First-principles data

Li4Sb2Sr (R-3m), [1-100], [0001] shear strain component = +3% | HSE | lowest zone-centre optic mode frequency (negative when imaginary) 65.26 1/cm